HSE06 gives a neutral Sc vacancy in Sc3O [P6322] (24-atom cell, O-rich) (remark: doubtful: it includes the strain energy of another functional's geometry) a defect formation energy of 0.05 eV.

TM predicts that Ca3Pt4Ga2 [C2/m] (remark: doubtful: it includes the strain energy of another functional's geometry) has an E_form of -0.76 eV/atom.

r²SCAN-L predicts that a neutral missing Bi atom in matlockite-type bismuthyl bromide (24-atom supercell, elemental reference states) (remark: doubtful: it includes the strain energy of another functional's geometry) has a defect formation energy of 6.64 eV.

optB86b-vdW predicts that a (110)-oriented surface of VRh8 [I4/mmm] (film thickness 11.3 Å) has a DOS near EF (about ±0.2 eV) of 1.345 states/eV per atom.

WC predicts that the (100) surface of SrAu2SiSe4 [I222] (16.4 Å film) has an E_vac − E_VBM of 5.05 eV.

TASK predicts that Te substituting for Sb in Al6PAs4Sb [Pm] (1 in 4) has a computed widest band gap in the vicinity of the Fermi level of 1.912 eV and a computed HOMO-LUMO gap of 0.000 eV.

r²SCAN predicts that SrIrCuO5 [C2/c] has an a-axis lattice constant of 6.346 angstrom, a unit-cell parameter b of 9.404 angstrom and a cell length c of 7.191 angstrom.

HSE06 predicts that a thin film exposing the (100) face of BeCN2 (film thickness ~9 Å, plane indexed on the ordered lattice) has a computed minimum direct band gap of 5.521 eV.

PBEsol predicts that a neutral In vacancy in UPdIn [P31m] (27-atom cell) has a DOS near EF (about ±0.4 eV) of 2.238 states/eV per atom, a near-EF spin polarization of 67.19 %, a cell spin magnetic moment of 21.43 μB and a highest spin magnetic moment among all atomic sites of 2.137 μB.

PBEsol predicts that a neutral missing Al atom (site 6 of 7) in GaAl7P4As4 [P1] (32 atoms per supercell) (remark: doubtful) has a cell spin magnetic moment of 0.136 μB and a highest spin magnetic moment among all atomic sites of 0.030 μB.

BEEF-vdW predicts that Ta on the Nb site (site 3 of 4) in Nb4V3C2N5 [Imm2] (12.5% Ta-doped) (remark: doubtful) has a DOS near EF (about ±0.4 eV) of 0.564 states/eV per atom, a near-EF spin polarization of 9.62 %, a cell spin magnetic moment of 2.56 μB and a highest spin magnetic moment among all atomic sites of 1.258 μB.

PBEsol gives LaIrSb [P-62m] an E_form of -0.82 eV/atom.